Computed values

Compound & System & Functional & Remark & Result \\
\hline
H-decorated O vacancy near the interface of amorphous Al$_2$O$_3$ on amorphous InGaZn$_4$O$_7$ & depth in a-Al$_2$O$_3$ = 0.7 Å, relative to interface 1 & r²SCAN & one site in one model; a metastable level in HSE06; the passivant doesn't stay bonded at the defect; includes a wider rearrangement of the stack; its depth differs with its charge; the same calculation in HSE06 missed its lab check & E$_t$ − E$_v$ (+2/+1), a-InGaZn$_4$O$_7$ 0.22 eV \\
O vacancy plus added NH near the interface between amorphous HfO$_2$ and the amorphous InGaZn$_4$O$_7$ beneath it & depth in a-HfO$_2$ = 0.2 Å, relative to interface 1 & HISS & one site in one model; the passivant doesn't stay bonded at the defect; includes a wider rearrangement of the stack; the same calculation in HSE06 missed its lab check & E$_t$ − E$_v$ (+4/+3), a-InGaZn$_4$O$_7$ 1.45 eV \\